Simulation summary

With r2SCAN+U+rVV10 shifted to the HSE06 gap, we obtain for TlMnH2Cl8 [C2/m] a calculated excess of the optical onset over the energy gap of 0.41 eV, a threshold energy for direct absorption of 10 per micrometer of 3.02 eV, an α_direct at λ = 589 nm of 0.00 per μm and a limiting efficiency of a 0.5-micrometre-thick solar cell based on the direct absorption spectrum of 10.0 %. Calculations on trigonal silver gallium chromium oxide Ag2GaCrO4 [P-3m1] with r2SCAN+U shifted to the HSE06 gap yield a calculated excess of the optical onset over the energy gap of 0.59 eV, a threshold energy for direct absorption of 10 per micrometer of 4.00 eV, an α_direct at λ = 589 nm of 0.00 per μm and a limiting efficiency of a 0.5-micrometre-thick solar cell based on the direct absorption spectrum of 3.6 %.